Simulation summary

Crystal & Space group & System & Functional & Remark & Result \\
\hline
[TeOF$_{4}$]²⁻(aq) & - & square pyramidal, singlet & ωB97M-V/SMD//B3LYP-D4 with no outer waters & - & ε$_{HOMO}$ -9.561 eV; LUMO eigenvalue (state may have diffuse character) 0.877 eV; continuum-model energy of solvation -870.8 kJ/mol; electric dipole moment with respect to the center of mass 6.03 D \\
interstitial Ni in amorphous MgSiO$_{3}$ & - & charge +3, Fermi level at mid-gap, mean over cells' lowest sites & DFT (r2SCAN) & not checked against measurements; a learned potential made the glass; charge or spin leaves the guest in some cells; the glass settled further in some cells & formation energy in the Ni-rich limit (bulk Ni reference) 4.93 eV; incorporation energy relative to an isolated Ni atom 0.34 eV \\
Al$_{3}$Ni$_{5}$ & Cmmm, no. 65 & random vacancies on the Al sublattice, 6.2 per 100 lattice sites, or 17% of the Al sites, begun with parallel moments & LDA on PBEsol geometries & - & electronic density of states at the Fermi energy, N(E$_{F}$) 0.38 states/(eV atom) \\
intermediate in the aqueous cleavage of the Si-N bond of Si(CH3)(OH)2-NHSiH3 (a cluster model of SiCN) by HF with HCl & - & 3 further explicit waters, etchant at 1 mol/L, its parts already together, associative path; at this point: adduct & B3LYP-D4/C-PCM & - & Si(central)–N(leaving) bond length 2.116 Å; Si–F distance to the incoming group 1.702 Å; entering group–reaction centre–leaving group bond angle 175 deg \\